First-principles data

Task: estimate the TASK on r2SCAN geometries result for ZnSe (F-43m) with Al on 1.56% of the Zn sites (3.4×10²⁰ cm⁻³) (periodic array of neutral dopants, at the undoped r2SCAN lattice, no spin-orbit coupling) (remark: not checked against measurements).
Answer: εF − εc for the undoped host with a jellium background at matched electron concentration 0.770 eV

Q: What does TASK on r2SCAN geometries give for cubic SrTiO3:W (Pm-3m) with W_Ti on 3.7% of Ti sites, 6.2×10²⁰ cm⁻³ (periodic array of neutral dopants, at the undoped r2SCAN lattice, no spin-orbit coupling) (remark: not checked against measurements)?
A: The Fermi level relative to the conduction band minimum in the rigid-band model of the undoped host with the same number of electrons is 0.150 eV and the DOS(EF) of the pristine host under equivalent rigid-band electron doping is 1.6e+22 per eV per cm³.

Task: estimate the HSE06 on r2SCAN geometries result for InGaZnO4 (R3m) with P on 11.1% of the Zn sites (1.4×10²¹ cm⁻³) (crystal with Ga and Zn in separate layers, periodic array of neutral dopants, at the undoped r2SCAN lattice, site symmetry m, no spin-orbit coupling) (remark: not checked against measurements; the host is distorted throughout the cell; another form is close in energy, and other methods may prefer it).
Answer: Fermi level relative to the conduction band minimum in the rigid-band model of the undoped host with the same number of electrons 1.329 eV and DOS(EF) of the pristine host under equivalent rigid-band electron doping 2e+21 per eV per cm³

Q: What does r2SCAN give for heavily Br-doped In2O3 (Ia-3) with 2.08% substitution on the O sublattice (9.5×10²⁰ cm⁻³) (periodic array of neutral dopants, at the undoped r2SCAN lattice, no spin-orbit coupling) (remark: not checked against measurements)?
A: The Fermi level relative to the conduction band minimum in the rigid-band model of the undoped host with the same number of electrons is 1.207 eV and the DOS(EF) of the pristine host under equivalent rigid-band electron doping is 1.6e+21 per eV per cm³.

Q: What does TASK on r2SCAN geometries give for cubic SrTiO3 (Pm-3m) containing 1.0×10²¹ cm⁻³ substitutional Y on Sr sites (6.25% site fraction) (periodic array of neutral dopants, at the undoped r2SCAN lattice, no spin-orbit coupling) (remark: not checked against measurements; forms that distort the whole host were lower)?
A: The EF − EC is 0.140 eV.

Task: estimate the LAK on r2SCAN geometries result for B-substituted InGaZnO4 (R3m, 11.1% of the Zn sublattice, 1.4×10²¹ cm⁻³) (crystal with Ga and Zn in separate layers, periodic array of neutral dopants, at the undoped r2SCAN lattice, site symmetry m, no spin-orbit coupling) (remark: not checked against measurements; another form is close in energy, and other methods may prefer it).
Answer: εF − εc for the undoped host with a jellium background at matched electron concentration 1.312 eV

Q: What does TASK on r2SCAN geometries give for InGaZnO4 (R3m) with Y on 11.1% of the Zn sites (1.4×10²¹ cm⁻³) (crystal with Ga and Zn in separate layers, periodic array of neutral dopants, at the undoped r2SCAN lattice, no spin-orbit coupling) (remark: not checked against measurements)?
A: The Fermi level relative to the conduction band minimum in the rigid-band model of the undoped host with the same number of electrons is 1.249 eV and the DOS(EF) of the pristine host under equivalent rigid-band electron doping is 2.1e+21 per eV per cm³.

Task: estimate the r2SCAN result for crystalline AlAs (F-43m) containing 6.25 S_As impurities per hundred As sites (1.4×10²¹ cm⁻³) (periodic array of neutral dopants, at the undoped r2SCAN lattice, no spin-orbit coupling) (remark: not checked against measurements).
Answer: Fermi level relative to the conduction band minimum in the rigid-band model of the undoped host with the same number of electrons 0.485 eV and DOS(EF) of the pristine host under equivalent rigid-band electron doping 5.2e+21 per eV per cm³

Task: estimate the LAK on r2SCAN geometries result for Zr_Mg-doped MgZnO2 (Pmc2_1, 3.12% of Mg sites, 6.6×10^20 cm^-3) (ordered alloy, periodic array of neutral dopants, at the undoped r2SCAN lattice, no spin-orbit coupling) (remark: not checked against measurements).
Answer: EF − EC 1.076 eV

Q: What does r2SCAN give for MgZnO2 (Pmc21) with F replacing 6.25% of the O atoms, i.e. 2.6×10²¹ F atoms per cm³ (ordered alloy, periodic array of neutral dopants, site beside 2 Mg and 2 Zn, at the undoped r2SCAN lattice, site symmetry m, no spin-orbit coupling) (remark: not checked against measurements; another form is close in energy, and other methods may prefer it)?
A: The Fermi level relative to the conduction band minimum in the rigid-band model of the undoped host with the same number of electrons is 1.563 eV and the DOS(EF) of the pristine host under equivalent rigid-band electron doping is 3.4e+21 per eV per cm³.

Task: estimate the LAK on r2SCAN geometries result for Mo-substituted ZnO (P63mc, Zn-site dopant fraction 6.25%, dopant concentration 2.6×10²¹ cm⁻³) (periodic array of neutral dopants, at the undoped r2SCAN lattice, site symmetry m, no spin-orbit coupling) (remark: not checked against measurements; another form is close in energy, and other methods may prefer it; the Fermi level is uncertain).
Answer: EF − EC 1.638 eV